First-principles data

interstitial hydrogen near the interface between amorphous Al2O3 and the underlying amorphous InGaZn4O7, 4.0 Å from interface 1 in a-Al2O3, bonded to 1 O for q = +1 and to 2 Al for q = -1
functional: DFT-r2SCAN
remark: one site in one model; shallow levels aren't counted
equilibrium charge state over the entire bandgap of amorphous InGaZn4O7: 1 e

Al substituting for Zn near the a-HfO2/a-InGaZn4O7 interface, d_int = 0.1 Å (in a-InGaZn4O7, from interface #1)
functional: TASK
remark: one site in one model; shallow levels aren't counted
equilibrium charge state over the entire bandgap of amorphous InGaZn4O7: 1 e